Simulation summary

[r2SCAN] ZrAlSi in Cmcm: enthalpy of formation = -0.56 eV atom⁻¹
[r2SCAN] Mg3Ag5 in Pmma, no spin: enthalpy of formation = -0.16 eV atom⁻¹
[r2SCAN] CCuY in P42/mmc, non-spin-polarized: enthalpy of formation = -0.27 eV atom⁻¹
[r2SCAN+D4] GeTeY in P-3m1: enthalpy of formation = -0.97 eV atom⁻¹